[PBEsol on HSE06 geometries] C (space group Fd-3m), Pt on C's site, charge -1, spin 3/2, about Td symmetry, nucleus: C with 4 C at 1.52 to 1.55 Å, 3.94 Å from the atom with the most spin, mean of 12 alike: A_iso(¹³C) = 14.3 MHz, anisotropic ¹³C HFC A_aniso (A∥ = A_iso + 2A_aniso) = 1.16 MHz, site spin magnetisation (Voronoi-cell integration) = 0.030 electrons
[r²SCAN on HSE06 geometries] 4H-silicon carbide (space group P63mc), vanadium at the silicon position adjacent to magnesium at the silicon position, 4H polytype, charge 0, spin 1/2, on the hexagonal site of Si and the quasi-cubic site of Si, about C1 symmetry, nucleus: C with 4 Si at 1.88 to 1.90 Å, 2.89 Å from the atom with the most spin (remark: in a test radical the isotropic part was over 25% off the all-electron value): A_iso(¹³C) = 17.7 MHz, anisotropic ¹³C HFC A_aniso (A∥ = A_iso + 2A_aniso) = 9.51 MHz